First-principles data

With DFT (LDA), we obtain for Zn substituting for Si in NbSiSe (P4/nmm) (1 in 8) a density of states N(E) averaged over approximately E_F ± 0.4 eV of 0.453 states/eV per atom.
Calculations on monoclinic Co3Cu3Ni2 (No. 10) with SCAN+rVV10 yield a density of states N(E) averaged over approximately E_F ± 0.4 eV of 0.685 states/eV per atom, a spin polarization ratio near the Fermi energy of -57.36 % and a maximum atom-resolved spin moment of 1.954 μ_B.